{"compound": "HgMg", "space_group": "Pm-3m, No. 221", "method": "r²SCAN", "unscreened Drude plasma frequency ħω_p [eV]": 9.79, "lowest plasmon excitation energy [eV]": 9.12, "quasi-static Q_LSPR (−ε_1/ε_2) at 633 nm": 4.3, "opaque-surface solar absorptance α_sol [%]": 9, "daylight transmission at 10 nm thickness [%]": 35, "average interband ε₂ between 800 and 2500 nm": 24}
{"compound": "Hf3MoV8", "space_group": "P3m1, No. 156", "method": "r²SCAN", "unscreened Drude plasma frequency ħω_p [eV]": 2.41, "smallest eigenvalue of the unscreened plasma frequency tensor [eV]": 2.19, "lowest plasmon excitation energy [eV]": 9.89, "quasi-static Q_LSPR (−ε_1/ε_2) at 633 nm": 0.09, "opaque-surface solar absorptance α_sol [%]": 35, "daylight transmission at 10 nm thickness [%]": 13}
{"compound": "AuBaSi", "space_group": "P213, No. 198", "method": "r²SCAN", "unscreened Drude plasma frequency ħω_p [eV]": 1.66, "lowest plasmon excitation energy [eV]": 9.24, "opaque-surface solar absorptance α_sol [%]": 54, "daylight transmission at 10 nm thickness [%]": 33, "average interband ε₂ between 800 and 2500 nm": 24}
{"compound": "CrMgRu2", "space_group": "P4/mmm, No. 123", "method": "r²SCAN", "unscreened Drude plasma frequency ħω_p [eV]": 4.51, "smallest eigenvalue of the unscreened plasma frequency tensor [eV]": 2.18, "lowest plasmon excitation energy [eV]": 13.50, "quasi-static Q_LSPR (−ε_1/ε_2) at 633 nm": 0.05, "opaque-surface solar absorptance α_sol [%]": 35, "daylight transmission at 10 nm thickness [%]": 12}
{"compound": "LaNiPdSb2", "space_group": "P4/nmm, No. 129", "method": "r²SCAN", "unscreened Drude plasma frequency ħω_p [eV]": 3.73, "smallest eigenvalue of the unscreened plasma frequency tensor [eV]": 2.99, "lowest plasmon excitation energy [eV]": 14.50, "opaque-surface solar absorptance α_sol [%]": 46, "daylight transmission at 10 nm thickness [%]": 30, "spectral extent of optical hyperbolicity [eV]": 0.00}
{"compound": "La2Ni4Ga3Al", "space_group": "P-4m2", "method": "r²SCAN", "unscreened Drude plasma frequency ħω_p [eV]": 4.07, "smallest eigenvalue of the unscreened plasma frequency tensor [eV]": 2.81, "lowest plasmon excitation energy [eV]": 13.50, "quasi-static Q_LSPR (−ε_1/ε_2) at 633 nm": 0.42, "opaque-surface solar absorptance α_sol [%]": 37, "daylight transmission at 10 nm thickness [%]": 30}
{"compound": "YMgZn", "space_group": "Pnma", "method": "r²SCAN", "unscreened Drude plasma frequency ħω_p [eV]": 3.47, "smallest eigenvalue of the unscreened plasma frequency tensor [eV]": 3.41, "lowest plasmon excitation energy [eV]": 12.49, "opaque-surface solar absorptance α_sol [%]": 43, "daylight transmission at 10 nm thickness [%]": 28, "spectral extent of optical hyperbolicity [eV]": 0.00}
{"compound": "RhV4W", "space_group": "C2/m, No. 12", "method": "r²SCAN", "unscreened Drude plasma frequency ħω_p [eV]": 4.78, "smallest eigenvalue of the unscreened plasma frequency tensor [eV]": 4.44, "lowest plasmon excitation energy [eV]": 10.54, "quasi-static Q_LSPR (−ε_1/ε_2) at 633 nm": 0.11, "opaque-surface solar absorptance α_sol [%]": 35, "daylight transmission at 10 nm thickness [%]": 14}
{"compound": "Ca2Ga2Ni3", "space_group": "C2/m, No. 12", "method": "r²SCAN", "unscreened Drude plasma frequency ħω_p [eV]": 4.29, "smallest eigenvalue of the unscreened plasma frequency tensor [eV]": 2.32, "lowest plasmon excitation energy [eV]": 13.07, "quasi-static Q_LSPR (−ε_1/ε_2) at 633 nm": 0.39, "opaque-surface solar absorptance α_sol [%]": 41, "daylight transmission at 10 nm thickness [%]": 37}
{"compound": "La3OZn", "space_group": "Cmcm, No. 63", "method": "r2SCAN+rVV10", "unscreened Drude plasma frequency ħω_p [eV]": 2.93, "smallest eigenvalue of the unscreened plasma frequency tensor [eV]": 2.62, "lowest plasmon excitation energy [eV]": 11.95, "quasi-static Q_LSPR (−ε_1/ε_2) at 633 nm": 0.68, "opaque-surface solar absorptance α_sol [%]": 35, "daylight transmission at 10 nm thickness [%]": 30}
{"compound": "Al7AuCa2", "space_group": "P-4m2, No. 115", "method": "r²SCAN", "unscreened Drude plasma frequency ħω_p [eV]": 4.21, "smallest eigenvalue of the unscreened plasma frequency tensor [eV]": 1.71, "lowest plasmon excitation energy [eV]": 13.56, "opaque-surface solar absorptance α_sol [%]": 38, "daylight transmission at 10 nm thickness [%]": 13, "spectral extent of optical hyperbolicity [eV]": 0.18}
{"compound": "1T-CrTe2", "space_group": "P-3m1", "method": "r2SCAN+rVV10", "unscreened Drude plasma frequency ħω_p [eV]": 4.30, "smallest eigenvalue of the unscreened plasma frequency tensor [eV]": 3.41, "lowest plasmon excitation energy [eV]": 17.88, "opaque-surface solar absorptance α_sol [%]": 54, "daylight transmission at 10 nm thickness [%]": 39, "spectral extent of optical hyperbolicity [eV]": 0.00}
{"compound": "AlSY2", "space_group": "Cmcm, No. 63", "method": "r²SCAN", "unscreened Drude plasma frequency ħω_p [eV]": 3.14, "smallest eigenvalue of the unscreened plasma frequency tensor [eV]": 2.48, "lowest plasmon excitation energy [eV]": 13.13, "quasi-static Q_LSPR (−ε_1/ε_2) at 633 nm": 0.24, "opaque-surface solar absorptance α_sol [%]": 47, "daylight transmission at 10 nm thickness [%]": 44}
{"compound": "Ni12Pt2Si7", "space_group": "P-6, No. 174", "method": "r²SCAN", "unscreened Drude plasma frequency ħω_p [eV]": 4.22, "smallest eigenvalue of the unscreened plasma frequency tensor [eV]": 3.88, "lowest plasmon excitation energy [eV]": 19.38, "opaque-surface solar absorptance α_sol [%]": 45, "daylight transmission at 10 nm thickness [%]": 26, "spectral extent of optical hyperbolicity [eV]": 0.00}
{"compound": "C3Pt2Ti5", "space_group": "R-3m, No. 166", "method": "r²SCAN", "unscreened Drude plasma frequency ħω_p [eV]": 3.92, "smallest eigenvalue of the unscreened plasma frequency tensor [eV]": 2.97, "lowest plasmon excitation energy [eV]": 11.39, "opaque-surface solar absorptance α_sol [%]": 45, "daylight transmission at 10 nm thickness [%]": 24, "spectral extent of optical hyperbolicity [eV]": 0.00}
{"compound": "HfNiRhIn", "space_group": "F-43m", "method": "r²SCAN", "unscreened Drude plasma frequency ħω_p [eV]": 3.14, "smallest eigenvalue of the unscreened plasma frequency tensor [eV]": 2.98, "lowest plasmon excitation energy [eV]": 13.78, "opaque-surface solar absorptance α_sol [%]": 47, "daylight transmission at 10 nm thickness [%]": 33, "average interband ε₂ between 800 and 2500 nm": 31}